Calculated properties

## In-Zn-O in the amorphous phase (In:Zn at. ratio 5:1), H atom (of a hydroxyl; nearest O at 0.975 and 1.98 Å; its O has In at 2.18 Å (which has 6 O), In at 2.29 Å (6 O), In at 2.56 Å (6 O)) at interstitial H (charge +1; as a hydroxyl; nearest metals Zn at 2.5 Å, In at 2.6 Å, In at 2.7 Å, In at 2.9 Å and In at 3.1 Å)
LAK on r2SCAN geometries results
remark: such values missed their lab check, which had only other elements; a learned potential made the glass
²H quadrupole coupling constant C_Q: 0.264 MHz
ηQ: 0.01

## amorphous Ga-Zn oxide (Ga:Zn = 2:1), H atom (neighbours Ga at 1.72 Å (which has 4 O), Ga at 1.73 Å (3 O); nearest O at 2.73 and 2.81 Å) at an O vacancy holding one H (charge -1; as H on metal; the missing O was bonded to 2 Ga and 1 Zn; nearest metals Ga at 1.8 Å, Ga at 1.9 Å, Ga at 3.1 Å, Ga at 3.1 Å and Zn at 3.3 Å)
r²SCAN results
remark: such values missed their lab check, which had only other elements; a learned potential made the glass; metals trap two of the electrons
²H quadrupole coupling constant C_Q: 0.072 MHz
ηQ: 0.19

## amorphous oxide with a metal composition of In:Ga:Zn = 3:1:1, H atom (neighbours Zn at 1.63 Å (which has 3 O), In at 1.87 Å (5 O), In at 2.29 Å (5 O); nearest O at 2.44 and 2.55 Å) at interstitial H (charge -1; as H on metal; nearest metals Zn at 1.6 Å, In at 1.9 Å, In at 2.3 Å, Zn at 3.0 Å and Zn at 3.5 Å)
HSE06 on r2SCAN geometries results
remark: such values missed their lab check, which had only other elements; a learned potential made the glass; usually not the lowest form at this charge
²H quadrupole coupling constant C_Q: 0.068 MHz
ηQ: 0.54

## amorphous In-Ga-Zn oxide (In:Ga:Zn = 2:3:1), H atom (of a hydroxyl; nearest O at 1.017 and 1.59 Å; its O has Zn at 2.02 Å (which has 4 O), In at 2.19 Å (6 O), In at 2.25 Å (6 O)) at interstitial H (charge +1; as a hydroxyl; nearest metals Ga at 2.5 Å, In at 2.6 Å, Zn at 2.7 Å, In at 2.8 Å and Ga at 2.8 Å)
HSE06 on r2SCAN geometries results
remark: such values missed their lab check, which had only other elements; a learned potential made the glass
²H quadrupole coupling constant C_Q: 0.155 MHz
ηQ: 0.06